DFT results

Compound; Space group; System; Method; Remark; Result; measured
diamond-cubic Ge; Fd-3m; Ag substitutional (AgGe), net spin 1 μB at charge 0 and 2 μB at charge -1; HSE06; the spin is unsure; "transition level above valence band (0/-1) 0.25 eV; transition level below conduction band (0/-1) 0.54 eV"; Ge (Fd-3m): defect level above the valence band = 0.1 eV (for Ag, acceptor, 0/-, substitutional, DLTS), defect level below the conduction band = 0.28 eV (for Ag, acceptor)
corundum (Al2O3); -; C at an interstitial site (C(i)), net spin 1 μB at charge +1 and 0 μB at charge 0, in a metastable form at charge +1; HISS; "one charge is never the lowest (negative U); this method missed its lab check"; "transition level above valence band (+1/0) 4.29 eV; transition level below conduction band (+1/0) 5.16 eV"; -
tetragonal ordered Ge0.25Si0.75; P-4m2; Au at an interstitial site (Au(i)), an ordered alloy; DD-RSH-CAM; "a lower state may be missing; spin-orbit coupling matters here, and is left out; less sure for a partly filled d or f shell; a charge may not be stable; this method missed its lab check"; "transition level above valence band (+1/0) 0.68 eV; transition level below conduction band (+1/0) 0.21 eV; transition level above valence band (0/-1) 0.81 eV; transition level below conduction band (0/-1) 0.08 eV"; -
alpha-AlF3; R-3c; Cl on F's site; r2SCAN with HSE06 band edges; "an unsure finite-size correction; the carriers may be the host's own; a charge may not be stable; the host's gap may be too narrow"; "transition level above valence band (+2/+1) 0.84 eV; transition level below conduction band (+2/+1) 9.68 eV"; -
adjacent V_Mo + H_ads pair (substitutional vanadium plus adatom) in freestanding 1L-MoTe2 (2H); -; -; dielectric-dependent range-separated hybrid r2SCAN; "the defect holds the carrier little better than the perfect sheet does; the same atoms are lower as another defect; such values missed their lab check"; "transition level above valence band (-1/-2) 2.14 eV; transition level below conduction band (-1/-2) -0.24 eV; transition level relative to the vacuum level (-1/-2) -3.26 eV"; -
HfZrO4; P21; Ge on Hf's site, an ordered alloy; DD-RSH-CAM; -; "transition level above valence band (0/-2) 4.62 eV; transition level below conduction band (0/-2) 2.12 eV"; -
beta-Si3N4; P63/m; Sb on N's site, on the N site with 3 Si neighbours at a mean 1.74 Å, net spin 0 μB at charge +2 and 1 μB at charge +1, in a metastable form at charge +2; HISS; "it has rearranged away from the named sites; one charge is never the lowest (negative U); this method missed its lab check"; "transition level above valence band (+2/+1) 2.38 eV; transition level below conduction band (+2/+1) 4.25 eV"; -
4H-SiC; P63mc; interstitial Mo, net spin 3 μB at charge +3 and 2 μB at charge +2; DD-r2SCAN; the spin is unsure; "transition level above valence band (+3/+2) 0.51 eV; transition level below conduction band (+3/+2) 2.99 eV"; -
hexagonal La2O3; P-3m1; C on La's site, in its lowest form at each charge; DD-r2SCAN; "the same atoms are lower as another defect; not checked against measurements"; "transition level above valence band (+1/-3) 4.50 eV; pressure coefficient of the transition level's height above the valence band (+1/-3) 31 meV/GPa; pressure coefficient of the transition level's depth below the conduction band (+1/-3) -28 meV/GPa"; -
zincblende Si0.5Ge0.5; -; O-P pair (O(i)–P(Ge)), an ordered alloy, in its lowest form at each charge; HSE06; not checked against measurements; "transition level above valence band (+1/-1) 0.96 eV; pressure coefficient of the transition level's height above the valence band (+1/-1) -24 meV/GPa; pressure coefficient of the transition level's depth below the conduction band (+1/-1) 7 meV/GPa"; -
ScAl7N8; Cm; interstitial O, an ordered alloy; HSE06; "a lower state may be missing; the host's gap may be too narrow; this method missed its lab check"; "transition level above valence band (+1/0) 1.14 eV; transition level below conduction band (+1/0) 4.24 eV; transition level above valence band (0/-2) 3.22 eV; transition level below conduction band (0/-2) 2.16 eV"; -
monoclinic ordered In0.125Al0.875N; Cm; substitutional Y on the In site (YIn), an ordered alloy; DD-RSH-CAM; a charge may not be stable; "transition level above valence band (+2/+1) 0.03 eV; transition level below conduction band (+2/+1) 5.19 eV"; -
zircon-type HfSiO4; -; substitutional P on the Si site (PSi), net spin 0 μB at charge +1 and 1 μB at charge 0; HISS; "one charge is never the lowest (negative U); this method missed its lab check"; "transition level above valence band (+1/0) 7.54 eV; transition level below conduction band (+1/0) 0.67 eV"; -
YAG (Y3Al5O12); Ia-3d; substitutional Si on the O site (SiO); DD-RSH-CAM; the host's gap may be too wide; "transition level above valence band (+4/+2) 5.13 eV; transition level below conduction band (+4/+2) 2.96 eV; transition level above valence band (+2/0) 5.84 eV; transition level below conduction band (+2/0) 2.25 eV; transition level above valence band (0/-2) 6.37 eV; transition level below conduction band (0/-2) 1.71 eV"; -
single Na impurity in organosilicate low-k glass (SiCOH) with one methyl group for each three Si; -; mean over cells' lowest sites; r2SCAN+rVV10 on r2SCAN geometries; "not checked against measurements; the glass is a bond-switching model"; transition level above valence band (+1/0) 5.36 eV; -
cubic BN; F-43m; substitutional Mn on the B site (MnB), in its lowest form at each charge; r2SCAN; "the spin is unsure; not checked against measurements"; "transition level above valence band (+1/0) 1.62 eV; pressure coefficient of the transition level's height above the valence band (+1/0) 11 meV/GPa; pressure coefficient of the transition level's depth below the conduction band (+1/0) -8 meV/GPa"; -
In-for-Sn substitution in suspended single-layer SnS with puckered (phosphorene-like) structure; -; -; dielectric-dependent range-separated hybrid r2SCAN; "one charge is never the lowest in HSE06 (negative U); such values missed their lab check"; "transition level above valence band (+1/0) 1.40 eV; transition level below conduction band (+1/0) 1.69 eV; transition level relative to the vacuum level (+1/0) -4.27 eV; transition level above valence band (0/-1) 1.48 eV; transition level below conduction band (0/-1) 1.60 eV; transition level relative to the vacuum level (0/-1) -4.19 eV"; -
tetragonal PbTiO3; P4mm; substitutional Ta on the Ti site (TaTi); DD-RSH-CAM; "spin-orbit coupling matters here, and is left out; less sure for a partly filled d or f shell; this method missed its lab check"; "transition level above valence band (+1/0) 2.79 eV; transition level below conduction band (+1/0) 1.09 eV"; -
Sn-for-Se substitution in suspended single-layer SnSe with puckered (phosphorene-like) structure; -; -; r2SCAN+rVV10 + spin-orbit coupling; "one charge is never the lowest in HSE06 (negative U); such values missed their lab check"; "transition level above valence band (+1/0) 0.17 eV; transition level below conduction band (+1/0) 1.13 eV; transition level relative to the vacuum level (+1/0) -4.48 eV"; -
cassiterite (SnO2); -; Li at an interstitial site (Li(i)); HSE06 + a hydrogenic model with r2SCAN's band mass; "a lower state may be missing; the host's gap may be too narrow; this method missed its lab check"; "transition level above valence band (+1/0) 2.84 eV; transition level below conduction band (+1/0) 0.03 eV"; -
free-standing single layer of 2H-MoS2 with one Mo atom removed; -; -; rev-vdW-DF2; such values missed their lab check; "transition level above valence band (+1/0) -0.05 eV; transition level below conduction band (+1/0) 1.78 eV; transition level relative to the vacuum level (+1/0) -6.21 eV; transition level above valence band (0/-1) 1.06 eV; transition level below conduction band (0/-1) 0.67 eV; transition level relative to the vacuum level (0/-1) -5.10 eV"; -
Mg_Si defect in a free-standing MoSi2N4 monolayer; -; -; HSE06; such values missed their lab check; "transition level above valence band (0/-1) 0.56 eV; transition level below conduction band (0/-1) 1.72 eV; transition level relative to the vacuum level (0/-1) -5.23 eV"; -
rocksalt MgO; -; substitutional Sr on the Mg site (SrMg); DD-RSH-CAM; the host's gap may be too wide; "transition level above valence band (+1/0) 1.20 eV; transition level below conduction band (+1/0) 7.32 eV"; -
N on O's site in amorphous InGaZnO4; -; mean over 3 sites with 2 In + 1 Ga + 1 Zn around the replaced O; HSE06; "a learned potential made the glass; not checked against measurements, and a related check on crystals missed"; transition level above valence band (+1/-1) 1.59 eV; -
C; Fd-3m; Be on C's site, net spin 2 μB at charge 0 and 1 μB at charge -1; HSE06; the spin is unsure; "transition level above valence band (0/-1) 1.05 eV; transition level below conduction band (0/-1) 4.24 eV"; -
Mo-site Hf paired with a neighbouring Se vacancy in free-standing ML 2H-MoSe2; -; -; r2SCAN+rVV10 + spin-orbit coupling; such values missed their lab check; "transition level above valence band (+1/0) -0.27 eV; transition level below conduction band (+1/0) 1.73 eV; transition level relative to the vacuum level (+1/0) -5.75 eV; transition level above valence band (0/-1) 0.52 eV; transition level below conduction band (0/-1) 0.95 eV; transition level relative to the vacuum level (0/-1) -4.96 eV"; -
N_S in free-standing monolayer 1T-SnS2; -; -; r2SCAN+rVV10; such values missed their lab check; "transition level above valence band (0/-1) 1.25 eV; transition level below conduction band (0/-1) 0.70 eV; transition level relative to the vacuum level (0/-1) -5.86 eV"; -
rhombohedral YOF; R-3m; B on F's site; HSE06; "a charge may not be stable; the carriers may be the host's own; the host's gap may be too narrow"; "transition level above valence band (-3/-4) 6.40 eV; transition level below conduction band (-3/-4) 0.23 eV"; -
sinoite (Si2ON2); -; substitutional Pd on the Si site (PdSi); DD-RSH-CAM; "less sure for a partly filled d or f shell; the host's gap may be too wide"; "transition level above valence band (+1/0) 1.46 eV; transition level below conduction band (+1/0) 6.65 eV; transition level above valence band (0/-1) 2.47 eV; transition level below conduction band (0/-1) 5.64 eV; transition level above valence band (-1/-2) 4.29 eV; transition level below conduction band (-1/-2) 3.82 eV"; -
monoclinic ZrO2; P21/c; Si on O's site, on the 4e site with 3 Zr + 1 O neighbours at a mean 2.21 Å; HSE06; "a charge may not be stable; the host's gap may be too narrow"; "transition level above valence band (-2/-3) 5.15 eV; transition level below conduction band (-2/-3) 0.12 eV; transition level above valence band (-3/-4) 5.18 eV; transition level below conduction band (-3/-4) 0.08 eV"; -
c-BAs; -; Co at an interstitial site (Co(i)); HSE06; "a lower state may be missing; less sure for a partly filled d or f shell; this method missed its lab check"; "transition level above valence band (+1/0) 1.21 eV; transition level below conduction band (+1/0) 0.62 eV"; -
quartz-type GeO2; -; Mo at an interstitial site (Mo(i)); HSE06; "a lower state may be missing; less sure for a partly filled d or f shell; the host's gap may be too narrow; this method missed its lab check"; "transition level above valence band (+1/0) 4.16 eV; transition level below conduction band (+1/0) 1.70 eV; transition level above valence band (0/-1) 4.88 eV; transition level below conduction band (0/-1) 0.97 eV; transition level above valence band (-1/-2) 5.18 eV; transition level below conduction band (-1/-2) 0.68 eV"; -